First-principles data

ScNi3Si2 (space group P6/mmm), on the lattice of YNi3Si2
functional: BEEF-vdW
density of electronic states g(E) within roughly 0.2 eV on either side of the Fermi level: 0.791 states/eV per atom
largest atomic spin magnetic moment: 0.000 Bohr magnetons

CGa2Mn2Sc2 (space group C2/m, #12), at 20 GPa
functional: DFT-PBEsol
density of electronic states g(E) within roughly 0.2 eV on either side of the Fermi level: 0.511 states/eV per atom

LuNiPt2 (space group P4/mmm, #123)
functional: BEEF-vdW
density of electronic states g(E) within roughly 0.2 eV on either side of the Fermi level: 0.759 states/eV per atom
Fermi-surface average of v_F: 3.101 10⁵ m/s
spin polarization ratio near the Fermi energy: -49.77 %
polycrystalline shear modulus in the Voigt-Reuss-Hill approximation: 71.53 GPa
polycrystalline Young's modulus (Hill): 185.5 GPa
C11: 215.8 GPa

NbPtSnTe6 (space group R3, #146), +2% biaxial strain in the (0001) plane, other dimensions held
functional: rVV10
density of electronic states g(E) within roughly 0.2 eV on either side of the Fermi level: 0.506 states/eV per atom
E_strained − E_unstrained: 7.282 meV/atom
mean in-plane normal stress in the tension-positive convention: 1.831 GPa

Ba2NiO6Pt (space group Fm-3m, #225)
functional: DFT-r2SCAN
density of electronic states g(E) within roughly 0.2 eV on either side of the Fermi level: 0.429 states/eV per atom
spin polarization ratio near the Fermi energy: -99.09 %
largest atomic spin magnetic moment: 1.730 Bohr magnetons

Cd2TiZn (space group P4/mmm, #123), on the lattice of TiZnIn2
functional: LDA (VWN)
density of electronic states g(E) within roughly 0.2 eV on either side of the Fermi level: 0.956 states/eV per atom
Fermi-surface average of v_F: 3.104 10⁵ m/s
largest atomic spin magnetic moment: 0.000 Bohr magnetons

TiPt2Al (space group P4/mmm)
functional: DFT-PBEsol
density of electronic states g(E) within roughly 0.2 eV on either side of the Fermi level: 0.684 states/eV per atom
Fermi-surface average of v_F: 3.657 10⁵ m/s

C2La3 (space group R-3m, #166), at 5 GPa
functional: SG4
density of electronic states g(E) within roughly 0.2 eV on either side of the Fermi level: 0.638 states/eV per atom

Ge2Si (space group P6222, #180)
functional: DFT (LDA)
density of electronic states g(E) within roughly 0.2 eV on either side of the Fermi level: 0.412 states/eV per atom

Cu3V (space group Pmmn, #59)
functional: PBEsol+SOC
density of electronic states g(E) within roughly 0.2 eV on either side of the Fermi level: 0.550 states/eV per atom

URhGa5 (space group P4/mmm)
functional: DFT-PBEsol
density of electronic states g(E) within roughly 0.2 eV on either side of the Fermi level: 0.657 states/eV per atom

AuGaNiSc (space group P63mc, #186)
functional: DFT-r2SCAN
density of electronic states g(E) within roughly 0.2 eV on either side of the Fermi level: 0.466 states/eV per atom

KAsNb2O6 (space group Amm2), at 6 GPa
functional: DFT-PBEsol
density of electronic states g(E) within roughly 0.2 eV on either side of the Fermi level: 0.415 states/eV per atom

Co6RhRu (space group Pmm2, #25), +2% biaxial strain in the (001) plane
functional: DFT-PBEsol
density of electronic states g(E) within roughly 0.2 eV on either side of the Fermi level: 1.165 states/eV per atom
spin polarization ratio near the Fermi energy: -14.96 %
largest atomic spin magnetic moment: 1.670 Bohr magnetons
mean in-plane normal stress in the tension-positive convention: 8.372 GPa

ZnAuSb (space group P63mc), -1.5% biaxial strain in the (0001) plane
functional: DFT-HSE06
density of electronic states g(E) within roughly 0.2 eV on either side of the Fermi level: 0.325 states/eV per atom

In3PSb2 (space group Cm, #8)
functional: DFT-r2SCAN
remark: doubtful: the cells may differ in a second way, such as a distortion that only some of them made, so their differences needn't come from the stated change
density of electronic states g(E) within roughly 0.2 eV on either side of the Fermi level: 0.306 states/eV per atom

CoNb4 (space group Ibam, #72)
functional: DFT-r2SCAN
density of electronic states g(E) within roughly 0.2 eV on either side of the Fermi level: 0.935 states/eV per atom

CaCuAsF (space group P4/nmm), -1% uniaxial strain along [100]
functional: DFT-PBEsol
density of electronic states g(E) within roughly 0.2 eV on either side of the Fermi level: 0.355 states/eV per atom
E_strained − E_unstrained: 0.259 meV/atom
uniaxial stress (tension positive): -0.771 GPa

Pt3Sc4Zn (space group P4/mmm, #123), +0.8% biaxial strain in the (001) plane
functional: DFT-r2SCAN
density of electronic states g(E) within roughly 0.2 eV on either side of the Fermi level: 0.473 states/eV per atom
mean in-plane normal stress in the tension-positive convention: 1.621 GPa

Ag3Cu3In2Sn2 (space group Pm, #6)
functional: DFT-PBEsol
density of electronic states g(E) within roughly 0.2 eV on either side of the Fermi level: 0.342 states/eV per atom

Co4FeNi4 (space group I4/mmm, #139)
functional: DFT-r2SCAN
density of electronic states g(E) within roughly 0.2 eV on either side of the Fermi level: 0.937 states/eV per atom
spin polarization ratio near the Fermi energy: -71.89 %
largest atomic spin magnetic moment: 2.892 Bohr magnetons

Ba2In (space group P-62m, #189)
functional: HSE12
remark: doubtful
density of electronic states g(E) within roughly 0.2 eV on either side of the Fermi level: 0.827 states/eV per atom

gamma titanium aluminide, +1% uniaxial strain along [001], other dimensions held
functional: DFT-PBEsol
density of electronic states g(E) within roughly 0.2 eV on either side of the Fermi level: 0.922 states/eV per atom
Fermi-surface average of v_F: 3.659 10⁵ m/s
E_strained − E_unstrained: 0.946 meV/atom
uniaxial stress (tension positive): 1.772 GPa

MnCo7 (space group P-6m2)
functional: DFT-r2SCAN
density of electronic states g(E) within roughly 0.2 eV on either side of the Fermi level: 0.858 states/eV per atom
spin polarization ratio near the Fermi energy: -67.92 %
largest atomic spin magnetic moment: 3.406 Bohr magnetons

Al3FeRh2 (space group P4/mmm, #123)
functional: optB86b-vdW
density of electronic states g(E) within roughly 0.2 eV on either side of the Fermi level: 0.534 states/eV per atom

TaMoS2Se2 (space group R3m)
functional: rMS-RPBEl
density of electronic states g(E) within roughly 0.2 eV on either side of the Fermi level: 0.425 states/eV per atom

Cl6CsTaTl (space group P3m1, #156), +3% biaxial strain in the (0001) plane, other dimensions held
functional: DFT (LDA)
density of electronic states g(E) within roughly 0.2 eV on either side of the Fermi level: 1.111 states/eV per atom

Al3NbRu2 (space group P4/mmm, #123), +3.38% shear strain between [001] and [100]
functional: DFT (LDA)
density of electronic states g(E) within roughly 0.2 eV on either side of the Fermi level: 0.716 states/eV per atom
E_strained − E_unstrained: 6.318 meV/atom
shear stress: 4.276 GPa

CuPtScSn (space group F-43m, #216)
functional: HSE12s
density of electronic states g(E) within roughly 0.2 eV on either side of the Fermi level: 0.226 states/eV per atom
Fermi-surface average of v_F: 6.069 10⁵ m/s

GaLiRhZn (space group Pm, #6), +0.75% uniaxial strain along [001]
functional: DFT-r2SCAN
density of electronic states g(E) within roughly 0.2 eV on either side of the Fermi level: 0.266 states/eV per atom
E_strained − E_unstrained: 0.332 meV/atom
uniaxial stress (tension positive): 1.045 GPa

FeCo2Ga (space group Fm-3m), -1.6% biaxial strain in the (001) plane
functional: DFT-PBEsol
density of electronic states g(E) within roughly 0.2 eV on either side of the Fermi level: 0.314 states/eV per atom
Fermi-surface average of v_F: 5.431 10⁵ m/s
spin polarization ratio near the Fermi energy: 37.67 %
largest atomic spin magnetic moment: 2.710 Bohr magnetons
E_strained − E_unstrained: 4.376 meV/atom
mean in-plane normal stress in the tension-positive convention: -3.545 GPa

CrV3P4 (space group Pm), -2% biaxial strain in the (001) plane
functional: DFT-PBEsol
remark: doubtful: the average over energy may be far from the value at the Fermi level itself, and can even change the other way
density of electronic states g(E) within roughly 0.2 eV on either side of the Fermi level: 0.562 states/eV per atom